formula, symmetry, system, theory, remark, ¹⁷⁷Hf isotropic hyperfine parameter a_iso [MHz], ¹⁷⁷Hf dipolar HFC A_dip (A∥ = A_iso + 2A_dip) [MHz]
monoclinic HfO2, P21/c, "In on Hf's site next to Nb on Hf's site, charge -1, spin 1/2, about C1 symmetry, nucleus: Hf with 7 O at 2.03 to 2.25 Å, 3.42 Å from the atom with the most spin", PBEsol on HSE06 geometries, hardly checked against measurements for such a metal; the isotropic part lacks core polarization, 25.6, 0.72